Compound, Symmetry, Theory, NV (300 K) [cm^-3], Splitting between the top valence band and the next same-spin band [eV], Energy offset to the valence-band maximum of the other spin channel [eV]
MgNi(OH)2Cl2, P3m1, r2SCAN+U+rVV10, 1.5e+20, 0.00, 0.13
TiVCoAl, F-43m, r2SCAN, 2.8e+19, 0.00, 0.39
Li2FeCrO4, P-1, r2SCAN+U, 8.7e+19, 0.09, 0.49
PbGa2UBr8, P2/m, r2SCAN+U, 8.8e+19, 0.16, 0.01
LiMn2SbO6, R3, r2SCAN+U, 1e+20, 0.26, 1.90
C8H10N4NiO6S2, P-1, r2SCAN+rVV10, 5.6e+19, 0.18, 0.06
K3V5S10, P1, r2SCAN, 2.8e+20, 0.03, 0.39
LiAgPuBr6, P-31c, r2SCAN+rVV10, 2.1e+20, 0.00, 0.11